DFT results

K2Na2BaSb2 [R3m]; r2SCAN+rVV10; formation energy -0.74 eV/atom
monoclinic Cu₂SiS₃; DD-r2SCANH with spin-orbit coupling; excess of the least direct gap over the band gap by DD-r2SCANH 0.00 eV
nickel palladium arsenide (NiPdAs) [P6̄2m]; r2SCAN meta-GGA; calculated band gap 0.00 eV
Cd₅B₃O₉I [Cm]; HSE06 hybrid DFT; calculated least direct gap 3.01 eV